Calculated properties

## amorphous InGaZnO4 (cooled at 270 K/ps), O atom (bonded to 1 In and 2 Ga; 2.89 Å from the defect) at an O vacancy (charge +2; the missing O was bonded to 1 In and 2 Ga; nearest metals Ga at 2.0 Å, In at 2.1 Å, In at 2.8 Å, Ga at 3.0 Å and Ga at 3.1 Å)
DFT (r2SCAN) results
remark: such values missed their lab check; a learned potential made the glass
quadrupole coupling C_Q of ¹⁷O: 4.84 MHz
field-gradient asymmetry η: 0.73

## the reactant complex of the gas-phase ligand exchange CuI + TiCl4 → CuCl + TiCl3I, singlet
ωB97X-D3(BJ) results
Ti-I distance (bond that the reaction forms): 4.33 Å
Ti-I Mayer bond order (bond that the reaction forms): 0.05

## Ga on Al's site near the interface of amorphous Al2O3 on amorphous InGaZn4O7, 0.0 Å into the amorphous InGaZn4O7 from interface 2, at a site bonded to 4 O
hybrid DFT (HSE06) results
remark: one site in one model
net spin moment (charge state 0): 0.00 μB
length of the Ga atom's shortest bond, to O (charge state 0): 1.776 Å
intrinsic atomic orbital (IAO) charge of the Ga atom (charge state 0): 1.09 e

## Ti2CN (space group No. 141), Sb dopant on a N site (Sb_N), an ordered alloy
RPBE on r2SCAN geometries results
remark: not checked against measurements
solution energy (against bulk Sb and N2): 8.90 eV

## 0.25 ML O(fcc)/Ir(111)-(2×2), Cl atom (bonded to Si, and to Ir of the surface) of intact adsorbed SiMe2Cl2, coverage 0.98 per nm²
r2SCAN ΔSCF on r2SCAN+rVV10 geometries results
remark: its lab check passed, but had no case like this; at best metastable, as a reacted form is lower
core-level Cl 2p3/2 binding energy (from the Fermi level, calibrated to one measured line): 199.28 eV

## initially bare Rh(111), after adsorbing 12.1 F per nm², removal of one surface atom as Rh(g), 0.75 nm² cell
rev-vdW-DF2//r2SCAN+rVV10 results
remark: not checked against measurements; a rebuilt layer, which a real surface needn't reach; an upper bound; r2SCAN+rVV10's magnetism here may be an artefact
removal energy (at the easiest site found, with any ligands taken from the surface): 6.42 eV

## monoclinic zirconium oxide, Y–H complex (Y_Zr–H_i), charge +1, spin 1/2, about C1 symmetry, nucleus: O with 3 Zr at 2.06 to 2.14 Å, 4.96 Å from the atom with the most spin
hybrid DFT (HSE06) results
remark: a lower, rearranged state exists
net p spin on the atom (in its PAW sphere): 0.019 electrons

## thermal ALD of Ni on Ni(111) from Ni(dmap)2, then chd, doses: 10 Pa for 2 s then 100 Pa for 10 s, with 5 s purges, chd: 1,3-cyclohexadiene, dmap: 1-dimethylamino-2-propoxide
a mean-field microkinetic model on rev-vdW-DF2 (worse than guessing on published processes) results
remark: this model missed its lab check; may miss an oxide, with no Hubbard U; the model has no sink for the precursor's carbon, so any that stays limits growth; self-limited growth, with solid C favoured
net Ni growth per cycle (300 °C): 4.2 atoms/nm²

## trimethylsilylated α-cristobalite SiO2(101) (2.4 OSiMe3/nm², 2.4 OH/nm²), N atom (in a molecule with no bond to the surface; bonded to C and Mo; one of 2 alike) of intact adsorbed Mo(NtBu)2(NMe2)2, coverage 0.61 per nm²
PBEsol ΔSCF on r2SCAN+rVV10 geometries results
remark: not checked against measurements; one of several forms of this termination
core-level N 1s binding-energy shift (relative to N bonded to C and Mo in gaseous Mo(NtBu)2(NMe2)2): -0.80 eV

## h-boron nitride, C–vacancy complex (C_B–V_N), at the measured lattice, charge +1, spin 1/2, about C2v symmetry, nucleus: B with 3 N at 1.42 to 1.44 Å, 4.59 Å from the atom with the most spin
PBEsol on HSE06 geometries results
isotropic ¹¹B hyperfine coupling a: 8.81 MHz
axial ¹¹B hyperfine coupling b (A∥ = a + 2b): 0.97 MHz
quadrupole coupling eQVzz/h of ¹¹B: 3.64 MHz
net spin on the atom (in its Voronoi cell): 0.002 electrons

## amorphous mixed oxide of indium, gallium and zinc in the atomic proportions 3:1:1, In atom (bonded to 5 O at 2.07 to 2.28 Å), defect-free, quenched sample 5
LAK on r2SCAN geometries results
remark: such values missed their lab check, which had only other elements; a learned potential made the glass
quadrupole coupling C_Q of ¹¹⁵In: 168 MHz

## initially bare Cu2O(111), after adsorbing 0.8 HCl per nm², reaction HCl(g) → HCl(surface, split or whole), 1.24 nm² cell
r2SCAN+rVV10 results
remark: not checked against measurements; a rebuilt layer, which a real surface needn't reach; its electronic state is in doubt
mean reaction energy (from zero up to this coverage): -2.22 eV